Calculated properties

clean (1̄11)-oriented monoclinic HfO₂ surface, F atom (bonded to C; one of 3 alike) of intact adsorbed CF4, coverage 0.76 per nm² by r2SCAN ΔSCF on r2SCAN+rVV10 geometries (remark: its lab check passed, but had no case like this) -> core-level F 1s binding energy (from the vacuum level of the adsorbate-free surface, calibrated to one measured line) 695.21 eV
hexagonal ZnS in P6₃mc, hexagonal, (112̄0) prismatic stacking fault, with a shift of 1/2[1-101] by HSE06 on r2SCAN geometries (remark: not checked against measurements) -> fault energy 364 mJ/m²
amorphous Ta₂O₅ with 4.7 OH/nm², reaction OH* + EtOH → OEt* + H2O (EtOH = ethanol), 1.27 nm² cell by optB88-vdW//r2SCAN+rVV10 (remark: r2SCAN+rVV10 missed its lab check on barriers; one patch of a glass that a learned potential made; the slab has a lower form) -> activation barrier (from the adsorbed state) 0.72 eV, transition-state energy (relative to the separated reactants) -0.51 eV
amorphous phase of In-Ga-Zn-O with 2:3:1 cation stoichiometry, Zn atom (bonded to 4 O; to 5 O without the defect; 3.86 Å from the defect) at interstitial H (charge -1; as H on metal; nearest metals Ga at 1.5 Å, Ga at 1.9 Å, Ga at 3.1 Å, Ga at 3.6 Å and In at 3.8 Å) by r2SCAN (remark: not checked against measurements; a learned potential made the glass; usually not the lowest form at this charge; includes a lasting rearrangement of the glass; without the cell's charged background, about 0.2 eV higher per unit of positive charge; with the core hole its sign may differ) -> initial-state Zn 1s binding-energy shift (relative to its element's mean in the defect-free film) 0.03 eV, initial-state Zn 1s binding-energy shift (relative to the same atom without the defect) 0.10 eV
Si(110) covered with hydrogen except at the reacting site, band of the Si-H stretch of SiH3 bonded to Ge (one mode per cell) at the reacting site before the step SiH3* → SiH* + H2(g) (at two bonded surface atoms (Ge-SiH3 and Ge-H)), 1.3 nm² cell by r2SCAN+rVV10 -> harmonic wavenumber 2245 cm-1, anharmonic wavenumber (Morse estimate) 2168 cm-1, harmonic wavenumber with D in place of H 1619 cm-1
F migration (inward) at C54 TiSi₂(111) (Si termination), axes a < b < c, the most weakly bound atom of an adsorbed layer of 10.3 F atoms/nm² (7 per cell), with the others left on the surface, from its most stable site up to 2.15 Å deep to that 2.15 to 4.3 Å deep by RPBE on rescaled rev-vdW-DF2 geometries (remark: not checked against measurements; the clean surface is partly reconstructed; the layer reconstructs the surface, and other reconstructions may be lower; the saddle leads to a state with a displaced host atom) -> overall barrier (without zero-point energy) 0.33 eV
gas-phase dissociation ZnEt2(NCMe) → ZnEt(NCMe) + C2H5, NCMe: acetonitrile by PBE0-D3(BJ)//ωB97X-D3(BJ) (remark: not checked against measurements) -> bond dissociation energy at 0 K 2.65 eV
amorphous phase of In-Ga-Zn-O with 2:2:1 cation stoichiometry, O atom (bonded to 1 In and 2 Ga at 1.83 to 2.06 Å), defect-free, quenched sample 4 by r2SCAN with semicore states (remark: such values missed their lab check; a learned potential made the glass) -> quadrupole coupling C_Q of ¹⁷O 5.42 MHz
hexagonal La₂O₃ in P3̄m1, trigonal, O-site vacancy (VO), on the O site with 4 La neighbours at a mean 2.39 Å, net spin 1 μB at charge -1 and 2 μB at charge -2, in a metastable form at charge -1 by HISS (remark: one charge is never the lowest (negative U); the spin is unsure; such barriers missed their lab check, and real ones can be far lower) -> classical capture barrier from the configuration-coordinate curves (electron capture at charge -1) 0.04 eV, Marcus capture barrier (electron capture at charge -1) 0.04 eV
gaseous Mo(NtBu)2Br, name: bromobis(tert-butylimido)molybdenum by ωB97X-D3(BJ) -> Mo-N distance (center to ligand) 1.718 Å, Mo-Br distance 2.453 Å, Br-Mo-N angle 120 degrees, N-Mo-N angle 112 degrees
reaction RhO(cod)* → RhO* + cod* on Rh(111), cod: 1,5-cyclooctadiene by harmonic transition-state theory on r2SCAN+rVV10//rev-vdW-DF2 (remark: the same calculation in rev-vdW-DF2 missed its lab check on barriers; DFT didn't follow the whole path; the slab's lower magnetic state isn't used) -> log10 of the forward rate constant in s⁻¹ (200 °C) -5.5, log10 of the forward rate constant in s⁻¹ (300 °C) -2.3, log10 of the forward rate constant in s⁻¹ (400 °C) 0.0, log10 of the backward rate constant in s⁻¹ (300 °C, per site at unit coverages) 5.7
fcc Cu(110) with 8.3 × 10¹⁴ H atoms/cm², randomly deposited and annealed, mean of 2 samples, 108 Å² surface cell by r2SCAN (remark: not checked against measurements; the samples are probably one ordered structure) -> fraction of reflected electrons that keep their in-plane wavevector 0.31, fraction of electrons reflected into another band 0.00